Simulation summary

## SiH3SiH2SiH2 adsorbate on a tetragonal WSi2(112) slab with Si termination and a pre-existing Si adlayer of 14.5 atoms/nm², slab cell with a surface area of 1.24 nm²
rev-vdW-DF2 results
remark: an adsorbed state may be short-lived; the search may have missed a lower arrangement of the layer
minimum Si-Si bond length between adsorbate and surface: 2.35 angstrom
largest Si-H bond length inside the adsorbate: 1.50 angstrom
Si–Si bond length in the adsorbate: 2.35 angstrom